DFT results

orthorhombic ordered Hf0.5Zr0.5NbN2 (space group Pmm2), (001)-plane biaxial strain: -1% by r2SCAN meta-GGA → length of lattice vector a 3.032 angstrom, unit-cell edge length b 5.460 angstrom, cell parameter along the c axis 5.340 angstrom, density 9.609 g/cm^3, average nearest-neighbor distance ⟨d_NN⟩ 2.221 angstrom, minimum first-shell distance around Nb 2.222 angstrom
monoclinic Ga5N2As3 (space group C2) by PET-OMat-S (machine-learned potential) → mean atomic volume 18.0 A^3/atom
orthorhombic WSnS4 (space group Imma), ε_[010] = +1%, uniaxial by GGA-PBEsol → N(E) within ~0.4 eV of E_F 0.391 states/eV per atom, energy relative to the unstrained structure 0.276 meV atom⁻¹, longitudinal stress in uniaxial tension (+) or compression (−) 0.334 GPa
orthorhombic Mg2SnO4 (space group Pbam) by GGA-PBE → E_form -2.25 eV atom⁻¹
trigonal AgSbSeTe (space group P3m1), (0001)-plane biaxial strain: -1% by MACE-MPA-0 (machine-learned potential) → softest optical mode frequency at q = 0 (negative if unstable) 46.90 cm^-1
hexagonal BN, (0001)-plane biaxial strain: +1% by DFT-LDA → average electron effective mass 0.50 m₀
orthorhombic BaMg14Ga (space group Amm2), (010)-plane biaxial strain: +1% by r2SCAN meta-GGA → calculated band gap 0.00 eV
monoclinic GaNbS4 (space group P2/m), (100)-plane biaxial strain: -1.5% by PBE+D3(BJ) → first-shell Ga bond distance (max.) 2.622 angstrom, strain perpendicular to the (100) plane 0.811 %
orthorhombic SrZrSi2 (space group Amm2), (001)-plane biaxial strain: +1% by GGA-PBEsol → mean atomic volume 22.0 A^3/atom
orthorhombic Au2O3 (space group Fdd2), ε_[001] = +1.6%, uniaxial by AM05 → harmonic mean of the directional hole effective masses 2.254 m₀, energy relative to the unstrained structure 0.450 meV atom⁻¹, longitudinal stress in uniaxial tension (+) or compression (−) 0.710 GPa
half-Heusler TiNiSb by GGA-PBE → N(E) within ~0.2 eV of E_F 1.048 states/eV per atom, average electron speed at the Fermi level 2.544 10⁵ m/s
rhombohedral Cs2FI (space group R-3m), pressure: 1.5 GPa by PBE0@PBE → calculated E_g^dir 5.424 eV